PBEsol on HSE06 geometries predicts that a Cd_Sn center in rutile SnO2 (charge +1, spin 3/2, about C1 symmetry, nucleus: Sn with 6 O at 2.01 to 2.11 Å, 2.11 Å from the atom with the most spin, mean of 2 alike) (remark: another electronic state than HSE06's; the isotropic part lacks core polarization) has an isotropic ¹¹⁹Sn hyperfine coupling a of 82.6 MHz and an axial ¹¹⁹Sn hyperfine coupling b (A∥ = a + 2b) of 0.88 MHz.